DFT results

Q: What does rev-vdW-DF2 give for atomic B on the ferromagnetic Co(0001) surface (2.1 boron atoms per square nanometre, energetically most favourable site) (remark: this method missed its lab check on pure metals)?
A: The binding energy of B to the surface with respect to gaseous BH3 minus 3/2 H2 (negative when exothermic) is -0.43 eV.

Task: estimate the r2SCAN+rVV10 result for one H2O molecule on free-standing graphene with a six-atom hole (one ring) whose 6 rim atoms are replaced by N (remark: r2SCAN+rVV10 missed its lab check on the few such cases measured).
Answer: adsorption energy E_ads in the physisorbed state (negative when bound) -0.600 eV and diffusion barrier through the sheet, starting from the physisorption site 0.45 eV

Q: What does HSE06-D3(BJ)//r2SCAN+rVV10 give for the reaction InCH3(g) → InCH3* (adsorption of a growth species) on H-covered AlN(0001) surface with (2×2) periodicity and N adatoms (slab model with a 1.00 nm² lateral cell) (remark: not checked against measurements; a bond of the slab itself opens)?
A: The adsorption energy Ead (more negative means stronger binding) is -1.66 eV.

Task: estimate the RPBE-D3//r2SCAN+rVV10 result for AlCl3 on Si(111) terminated by one H atom per surface Si atom (not dissociated, surface concentration 0.87E14 cm-2) (remark: not checked against measurements).
Answer: energy of adsorption from half an isolated Al2Cl6 molecule -0.04 eV

Q: What does r2SCAN+rVV10 on rescaled rev-vdW-DF2 geometries give for H* on Al/Sc-terminated Al3Sc(111) (1.1 hydrogen atoms per square nanometre, energetically most favourable site) (remark: the same calculation in rev-vdW-DF2 missed its lab check on pure metals)?
A: The dissociative adsorption energy of gaseous H2 per H atom (negative for exothermic adsorption) is -0.53 eV.

Task: estimate the RPBE//r2SCAN+rVV10 result for the reaction InCH3(g) → InCH3* (adsorption of a growth species) on clean GaAs(001)-c(4×4)β (1.28 nm² cell) (remark: not checked against measurements; a bond of the slab itself opens).
Answer: adsorption energy Ead (more negative means stronger binding) -0.84 eV

Q: What does RPBE-D3(0) on r2SCAN+rVV10 geometries give for a pristine freestanding hexagonal SiO2 bilayer with one NO molecule on it (remark: r2SCAN+rVV10 missed its lab check on the few such cases measured)?
A: The adsorption energy (in its physisorption well on the way out, negative if bound) is -0.099 eV, the adsorption energy (in its physisorption well on the way in, negative if bound) is -0.083 eV and the energy at the in-pore minimum relative to the free gas is 0.084 eV.

Task: estimate the HSE06-D3(BJ) on r2SCAN+rVV10 geometries result for Xe/SiO2 (one atom on a pristine free-standing hexagonal bilayer) (remark: r2SCAN+rVV10 missed its lab check on the few such cases measured).
Answer: adsorption energy E_ads in the physisorbed state (negative when bound) -0.210 eV and energy at the in-pore minimum relative to the free gas 0.93 eV

Q: What does RPBE-D3//r2SCAN+rVV10 give for BH3 on an amorphous HfO2 film surface with [OH] = 6.7 nm⁻² (not dissociated, surface concentration 0.84E14 cm-2) (remark: not checked against measurements; one small patch, and a learned potential made the glass)?
A: The energy of adsorption from half an isolated B2H6 molecule is -0.59 eV.

Q: What does RPBE-D3//r2SCAN+rVV10 give for AlMe2Cl adsorbed on bare Ge(111), with adatoms and rest atoms (2×2) (not dissociated, surface concentration 0.60E14 cm-2) (remark: the same calculation in r2SCAN+rVV10 missed its lab check)?
A: The E_ads (vs. ½ [AlMe2Cl]2) is -0.34 eV.

Q: What does r2SCAN+rVV10 give for the reaction InCl(g) → InCl* (adsorption of a growth species) on H-covered GaP(001)-2×2 (one H on each dimer, 1.18 nm² cell) (remark: not checked against measurements)?
A: The adsorption energy (negative if bound) is -0.86 eV.

Task: estimate the rev-vdW-DF2 result for atomic S on the Ir(111) surface (1.7 S atoms/nm², most stable site) (remark: this method missed its lab check on pure metals).
Answer: adsorption energy Ead of sulfur with μ_S = E(H2S) − E(H2) (gas-phase molecules, Ead < 0 exothermic) -2.37 eV

Q: What does vdW-DF2 give for BH3 adsorbed on bare CoSi2(111), ending in a Si-Co-Si trilayer (coverage 0.91 per nm², intact) (remark: not checked against measurements)?
A: The energy of adsorption from half an isolated B2H6 molecule is -0.05 eV.

Task: estimate the RPBE on rescaled rev-vdW-DF2 geometries result for O* on Rh(111) (1.8 oxygen atoms per square nanometre, energetically most favourable site) (remark: the same calculation in rev-vdW-DF2 missed its lab check on pure metals).
Answer: adsorption energy Ead of oxygen with μ_O = E(H2O) − E(H2) (gas-phase molecules, Ead < 0 exothermic) 0.54 eV

Q: What does r2SCAN+rVV10 give for one NH3 molecule on free-standing monolayer h-BN with a triangular nine-atom hole (six B and three N) whose 9 rim atoms each carry one H (remark: r2SCAN+rVV10 missed its lab check on the few such cases measured)?
A: The adsorption energy E_ads in the physisorbed state (negative when bound) is -0.430 eV and the diffusion barrier through the sheet, starting from the physisorption site is 0.20 eV.

Task: estimate the RPBE on rescaled rev-vdW-DF2 geometries result for H* on Mo(110) (1.8 hydrogen atoms per square nanometre, energetically most favourable site) (remark: the same calculation in rev-vdW-DF2 missed its lab check on pure metals).
Answer: dissociative adsorption energy of gaseous H2 per H atom (negative for exothermic adsorption) -0.58 eV

Q: What does rev-vdW-DF2 give for AlMe2Cl adsorbed on bare β-Mo2N(001) (not dissociated, surface concentration 0.69E14 cm-2) (remark: the same calculation in r2SCAN+rVV10 missed its lab check; the surface is metastable, as it has a lower form)?
A: The E_ads (vs. ½ [AlMe2Cl]2) is -1.77 eV.

Q: What does HSE06-D3//r2SCAN+rVV10 give for AlCl3 on the clean TiO2-terminated tetragonal SrTiO3(001) surface (not dissociated, surface concentration 0.83E14 cm-2) (remark: not checked against measurements; partly dissociated, with a bond stretched by over 18%; the real surface's reconstruction is left out)?
A: The energy of adsorption from half an isolated Al2Cl6 molecule is -3.71 eV.

Q: What does r2SCAN+rVV10 give for BH3 adsorbed on bare Ru(0001) (coverage 0.99 per nm², intact) (remark: this method missed its lab check)?
A: The energy of adsorption from half an isolated B2H6 molecule is -2.21 eV.

Task: estimate the rev-vdW-DF2 result for atomic Cl on the Al-terminated θ-CuAl2(001) surface (1.4 chlorine atoms per square nanometre, energetically most favourable site) (remark: this method missed its lab check on pure metals).
Answer: adsorption energy (Cl taken from gaseous HCl minus ½ H2, negative if exothermic) -1.58 eV

Task: estimate the rev-vdW-DF2//r2SCAN+rVV10 result for AlMe2Cl adsorbed on fluorinated α-Al2O3(0001), with 15.3 bridging F per nm² (not dissociated, surface concentration 0.73E14 cm-2) (remark: not checked against measurements).
Answer: E_ads (vs. ½ [AlMe2Cl]2) 0.29 eV

Task: estimate the rev-vdW-DF2//r2SCAN+rVV10 result for AlCl3 on fluorinated bixbyite Y2O3(111) (9.3 F/nm²) (not dissociated, surface concentration 0.52E14 cm-2) (remark: not checked against measurements; one of several forms of this termination).
Answer: energy of adsorption from half an isolated Al2Cl6 molecule -2.20 eV

Task: estimate the RPBE-D3//r2SCAN+rVV10 result for AlCl3 on the bare GaN(10-10) surface (not dissociated, surface concentration 1.01E14 cm-2) (remark: not checked against measurements; at best metastable, as a reacted form is lower in r2SCAN+rVV10).
Answer: energy of adsorption from half an isolated Al2Cl6 molecule -2.50 eV

Task: estimate the RPBE//r2SCAN+rVV10 result for the reaction InCH3(g) → InCH3* (adsorption of a growth species) on clean Si(001)-2×1, with its top layer of Ge (simulation box cross-sectional area: 2.36 nm2) (remark: not checked against measurements).
Answer: adsorption energy (negative if bound) -1.17 eV